According to r2SCAN, H interstitial in amorphous In-W-O (In:W = 14:1) (mean over samples, Fermi level at the conduction band minimum, against ½H2) (remark: a learned potential made the glass; the activation energy is too high, to judge by measurements on In-Ga-Zn oxides) has a lowest formation energy plus long-range migration barrier (charge +1) of -0.25 eV.